Computed values

r²SCAN+rVV10 run on Fm-3m YSb(100) on P63/mmc K3Sb(0001) finished: shortest nearest-neighbor distance across the interface = 3.48 angstrom, interface dipole Δ = 1.73 eV
r²SCAN+rVV10 run on Ta5N6(0001)/InF3(0001) stack (remark: this method failed a lab check: work of separation) finished: work of interfacial separation = 3.11 J m⁻²
r²SCAN+rVV10 run on Cd2TeF2 in P-3m1, No. 164 finished: density = 6.81 g cm⁻³, decomposition energy (negative if stable) = 120 meV/atom, energy of cohesion = 2.97 eV atom⁻¹
r²SCAN+rVV10 with HSE06 band edges run on Fm-3m K2Te(111) on R-3m Ba3V2O8(0001) finished: valence band offset E_v(film) − E_v(substrate) = 2.73 eV, conduction band offset E_c(film) − E_c(substrate) = 0.170 eV
r²SCAN+rVV10 with HSE06 band edges run on KBr(110)/RbLaO2(0001) heterointerface, lattice match 3 finished: valence band offset E_v(film) − E_v(substrate) = -3.84 eV, conduction band offset E_c(film) − E_c(substrate) = -3.07 eV
r²SCAN+rVV10 run on ZnTe(110)/cubic GeTe(110) stack finished: work of interfacial separation = 0.635 J m⁻², shortest nearest-neighbor distance across the interface = 2.72 angstrom, interface dipole Δ = 0.144 eV
r²SCAN+rVV10 run on NaCl(110)/NdAlO3(10-14) stack, lattice match 2 finished: work of interfacial separation = 0.653 J m⁻², shortest nearest-neighbor distance across the interface = 2.19 angstrom, interface dipole Δ = -1.15 eV
r²SCAN+rVV10 run on LaSb(100)/Ti2AlN(10-10) stack finished: work of interfacial separation = 1.11 J m⁻², shortest nearest-neighbor distance across the interface = 2.71 angstrom, contact potential difference V_CPD = -0.279 eV